We ran rev-vdW-DF2 on CHC on CO-precovered Rh(111) (4.0 CO/nm²) (surface cell area 1.01 nm²) and found that its d$_{min}$(C–Rh), adsorbate C to surface Rh is 1.93 Å, its C–C bond distance in the adsorbate is 1.38 Å and its intra-adsorbate C–H bond length is 1.09 Å.